Computed values

When a substitutional manganese impurity at the silicon site (Mn$_{\mathrm{Si}}$) in zinc-blende GeSi [F$\bar{4}$3m] (chemically ordered model, uncharged defect, 3 unpaired e⁻) is calculated with r²SCAN (remark: rough, as its electronic state depends on the k-points; sensitive to a small gap between the defect's levels), the k$_{stretch}$(Mn–Ge) for the nearest Ge is 7.4 eV/Å² and the Mn–Ge stretching force constant for the 2nd to 4th nearest Ge atoms is 5.6 eV/Å².